First-principles data

r²SCAN+rVV10 with HSE06 band edges gives Tb on In's site in InGa3As4 (P-43m) (in the growth that favours it most) a formation energy E_f of the defect with charge +1 for a Fermi level at the top of the valence band of 2.94 eV and a formation energy E_f of the defect with charge 0 for a Fermi level at the top of the valence band of 2.40 eV.
r²SCAN with HSE06 band edges predicts that a substitutional europium impurity at the calcium site in monoclinic CaGe₂O₅ (at the chemical potential limit most favorable to the defect) has a formation energy E_f of the defect with charge +1 for a Fermi level at the top of the valence band of -2.92 eV, a formation energy E_f of the defect with charge 0 for a Fermi level at the top of the valence band of 0.18 eV and a formation energy E_f of the defect with charge -1 for a Fermi level at the top of the valence band of 5.23 eV.
r²SCAN+rVV10 with HSE06 band edges predicts that a substitutional magnesium impurity at the antimony site in Sb₂S₃ (#2) (2i site, fractional coordinates 0.39, 0.37, 0.83, growth regime where this defect forms most readily) has a formation energy E_f of the defect with charge +1 for a Fermi level at the top of the valence band of 0.97 eV and a formation energy E_f of the defect with charge -1 for a Fermi level at the top of the valence band of 2.62 eV.
r²SCAN with HSE06 band edges predicts that a substitutional carbon impurity at the bismuth site in Hf₂RuPdBi₂ (#122) (at the chemical potential limit most favorable to the defect) (remark: further charges may be stable) has a formation energy E_f of the defect with charge +3 for a Fermi level at the top of the valence band of 6.24 eV, a formation energy E_f of the defect with charge +2 for a Fermi level at the top of the valence band of 6.19 eV, a formation energy E_f of the defect with charge +1 for a Fermi level at the top of the valence band of 6.36 eV and a formation energy E_f of the defect with charge 0 for a Fermi level at the top of the valence band of 6.81 eV.